{"formula": "isolated Ru adatom on Au(111) under 1.5% biaxial compressive strain", "xc": "transition-state theory on RPBE with r2SCAN+rVV10's prefactor", "remark": "not checked against measurements; only a scale, as the barrier is under 3 kT", "single-path hopping rate in the most favourable direction at 25 °C [s⁻¹]": 2.5e+11, "single-path hopping rate in the most favourable direction at 100 °C [s⁻¹]": 3.9e+11, "single-path hopping rate in the most favourable direction at 250 °C [s⁻¹]": 6.4e+11, "single-path hopping rate in the most favourable direction at 400 °C [s⁻¹]": 8.5e+11}
{"formula": "layered hexagonal AlN co-doped with 16.7 cat% Ca and 16.7 cat% Ti, held flat", "case": "wz (0001) in-plane lattice, ε_∥ = +1%, 1 SQS, Al32Ca8Ti8N48", "xc": "r2SCAN", "remark": "not checked against measurements", "energy relative to the wurtzite film [meV per formula unit]": 280.9}
{"formula": "zinc-blende ZnSe", "sg": "F-43m", "case": "nearest-neighbor V(Se)–V(Se) pair, most favourable atomic arrangement for each defect charge", "xc": "DD-r2SCAN", "remark": "not checked against measurements", "Ω_rel at q = 0 [Å3]": -22.4, "lower bound over defect orientations of the formation energy change per unit tensile biaxial strain in the (001) plane, defect charge 0 [meV/%]": 61, "biaxial strain coefficient of the defect formation energy ((001) plane, tensile positive), highest value over all orientations, charge state 0 [meV/%]": 109, "minimum ∂E_form/∂ε over orientations, uniaxial tension along [110] with lateral relaxation, charge state 0 [meV/%]": 18, "strain sensitivity of the defect formation energy under [110] uniaxial tensile stress, signed maximum over orientations (q = 0) [meV/%]": 81}
{"formula": "OH adsorbed on Rh(100)", "case": "supercell area of 1.16 nm²", "xc": "RPBE//rev-vdW-DF2", "adsorbate formation energy averaged over the layer, 0.9 nm⁻², with chemical potentials set by H2O(g) and H2(g) [eV]": 0.13, "adsorbate formation energy averaged over the layer, 3.4 nm⁻², with chemical potentials set by H2O(g) and H2(g) [eV]": -0.03, "adsorbate formation energy averaged over the layer, 6.9 nm⁻², with chemical potentials set by H2O(g) and H2(g) [eV]": -0.03, "adsorbate formation energy averaged over the layer, 10.3 nm⁻², with chemical potentials set by H2O(g) and H2(g) [eV]": 0.20, "adsorbate formation energy averaged over the layer, 12.0 nm⁻², with chemical potentials set by H2O(g) and H2(g) [eV]": 0.30, "adsorbate formation energy averaged over the layer, 13.8 nm⁻², with chemical potentials set by H2O(g) and H2(g) [eV]": 0.38}
{"formula": "a-SiO2 surface, F surface density 4.1 nm⁻²", "case": "etch step (*O)2SiF2 + CF3(g) → (*O)SiF2(CF3) + *O• (CF3• breaking the Si-O back bond, from the Si side; once the site has reacted with 1 HF), one Si at the site coordinated before the step to F at 1.56 and 1.57 Å and O at 1.60 and 1.60 Å, 1.45 nm² simulation cell", "xc": "transition-state theory on HSE06-D3(BJ)//r2SCAN+rVV10", "remark": "this method missed its lab check on barriers; one patch of a glass that a learned potential made; one site of one small amorphous model; semilocal DFT tends to lower or remove radicals' barriers; the surface is metastable, as it has a lower form", "lg(r/s⁻¹) per free surface site at 25 °C, starting from the gas at a pressure of 1 Torr": -41.9, "lg(r/s⁻¹) per free surface site at 250 °C, starting from the gas at a pressure of 1 Torr": -23.1, "lg(r/s⁻¹) per free surface site at 600 °C, starting from the gas at a pressure of 1 Torr": -12.9, "lg(k/s⁻¹) at 25 °C, reactant already adsorbed": -33.9, "lg(k/s⁻¹) at 250 °C, reactant already adsorbed": -14.3}
{"formula": "aqueous Si-Ge scission with HF as the etching species (Si(GeH3)(OH)2-GeH3 cluster for SiGe)", "case": "no additional explicit waters, 1 M etchant, direct pathway without adduct formation", "xc": "DLPNO-CCSD(T)/CBS//B3LYP-D4 plus ωB97M-V/SMD solvation", "remark": "this method missed its lab check; ωB97M-V's barriers for Ge and SiGe are far above those from measured etch rates", "ΔG‡ at 25 °C (maximum rise in G from the reactants or any prior minimum) [kJ/mol]": 172.9, "log10 k (Eyring, per bond, k in s⁻¹, 25 °C, 1 M etchant)": -17.5}
{"formula": "gas-phase oxidative addition of CH3OH to MoI4 to form MoH(CH3O)I4", "xc": "ωB97X-D3(BJ)", "Hirshfeld charge of the molybdenum atom in the product [e]": 0.47}
{"formula": "non-crystalline In–Ga–Zn oxide with [In]:[Ga]:[Zn] = 5:1:6", "case": "O atom (neighbours Zn at 1.98 Å (which has 3 O), In at 2.05 Å (3 O), In at 2.20 Å (6 O), Zn at 2.38 Å (5 O); 2.9 Å from the defect) at an O vacancy holding one H (charge -1; as H on metal; the missing O was bonded to 1 In and 2 Zn; nearest metals Zn at 1.9 Å, Zn at 2.0 Å, In at 2.4 Å, In at 2.7 Å and Zn at 2.8 Å)", "xc": "LAK on r2SCAN geometries", "remark": "such values missed their lab check; a learned potential made the glass; metals trap two of the electrons, and in HSE06 such forms are almost never as stable as charge +1", "oxygen-17 quadrupolar coupling C_Q [MHz]": -2.07, "asymmetry parameter of the nuclear quadrupole interaction": 0.70}
{"formula": "Al3GaP4", "sg": "P-43m", "case": "Mo(Ga) center, alloy with an ordered atomic arrangement", "xc": "DD-RSH-CAM", "remark": "less sure for a partly filled d or f shell", "(0/1+) level relative to the valence band maximum [eV]": 1.38, "(0/1+) level's depth below the conduction band minimum [eV]": 1.08, "(1−/0) level relative to the valence band maximum [eV]": 2.00, "(1−/0) level's depth below the conduction band minimum [eV]": 0.46}
{"formula": "a-As2Se3", "case": "one CH4 molecule, at the transition state in the bottleneck of one simulation cell, centered 2.2 Å from the nearest atom of the unperturbed glass, shortest contact H···As 2.57 Å", "xc": "r2SCAN+rVV10", "remark": "a learned potential made the glass; one of the path's saddles is unconfirmed, so the barrier may be too low; a lower path may be missing", "harmonic wavenumber ν̃ of the highest-frequency guest mode in a rigid glass matrix [1/cm]": 3150, "harmonic wavenumber ν̃ of the 2nd highest guest mode in a rigid glass matrix [1/cm]": 3150, "3rd highest harmonic vibrational wavenumber of the guest in the rigid glass [1/cm]": 3110, "4th largest harmonic wavenumber of the guest species with the host immobilized [1/cm]": 2990, "5th largest harmonic wavenumber of the guest species with the host immobilized [1/cm]": 1520, "6th largest harmonic wavenumber of the guest species with the host immobilized [1/cm]": 1510}
{"formula": "pristine α-Al2O3(0001)", "case": "Cl atom (in Cl5W; bonded to W; one of 3 alike) of reacted WCl6 (split into Cl5OW (with O from the slab, on Al) and Cl (on Al)), adsorbed at an areal density of 0.73/nm²", "xc": "r2SCAN ΔSCF on r2SCAN+rVV10 geometries", "remark": "not checked against measurements; other products may be lower; less sure, as electrons probably drifted into a level that the hole pulls down", "Cl 2p3/2 binding energy shift relative to Cl bonded to W in gas-phase WCl6 [eV]": -1.08, "final-state effect on the Cl 2p3/2 core-electron binding energy shift from Cl bonded to W in gaseous WCl6 [eV]": -0.77}
{"formula": "reaction Ru(C6H6)(tmm)(g) + 4 CH3CH(CH3)OH(g) → Ru(s) + 4 CH3C(CH2)OH(g) + 5 C2H4(g)", "case": "tmm: trimethylenemethane", "xc": "ωB97M-V with measured sublimation enthalpies", "remark": "this method missed its lab check", "ΔH_r at 298 K [eV]": 3.55}